r²SCAN+rVV10 run on AgAuSe4 (P2_1/m), neutral Se vacancy finished: ΔM_tot per vacancy = 0.00 μ_B
r2SCAN run on Bi2Ti2O7 (Cc), neutral Ti vacancy finished: ΔM_tot per vacancy = 0.00 μ_B
r2SCAN run on Zr2Ag2Al (I4/mmm), neutral Al vacancy finished: ΔM_tot per vacancy = 0.00 μ_B
r²SCAN+rVV10 run on Mg5Zn2As2Te4 (P-3m1), neutral Te vacancy finished: ΔM_tot per vacancy = 0.00 μ_B
r2SCAN run on olivine-type BeAl2O4, neutral Al vacancy finished: ΔM_tot per vacancy = 3 μ_B
r²SCAN+rVV10 run on ordered Ga0.5Al0.5Sb (P-4m2), neutral Al vacancy finished: ΔM_tot per vacancy = 0.00 μ_B
r2SCAN run on MnCoNiSi (F-43m), neutral Co vacancy finished: ΔM_tot per vacancy = -1.88 μ_B
r2SCAN run on ZnZr2N3 (R3m), neutral N vacancy finished: ΔM_tot per vacancy = 0.00 μ_B
r2SCAN run on HfCu4Ag (F-43m), neutral Cu vacancy finished: ΔM_tot per vacancy = 0.00 μ_B
r2SCAN run on Sc4AlN3 (P6_3/mmc), neutral Al vacancy finished: ΔM_tot per vacancy = 0.00 μ_B
r2SCAN run on HfZrC (R3m), neutral C vacancy finished: ΔM_tot per vacancy = 0.00 μ_B
r2SCAN run on NaBTeO5 (Pna21), neutral O vacancy finished: ΔM_tot per vacancy = 0.00 μ_B
r²SCAN+rVV10 run on Be2GeTe4 (I-42m), neutral Ge vacancy finished: ΔM_tot per vacancy = 0.00 μ_B
r²SCAN+U run on MoSi2O7 (Cc), neutral O vacancy finished: ΔM_tot per vacancy = 0.00 μ_B
r2SCAN run on NaCu3Ti2Ta2O12 (Pn-3), neutral O vacancy finished: ΔM_tot per vacancy = -2 μ_B
r2SCAN run on LiDyO2 (P2_1/c), neutral O vacancy (remark: 4f moments left out) finished: ΔM_tot per vacancy = 0.00 μ_B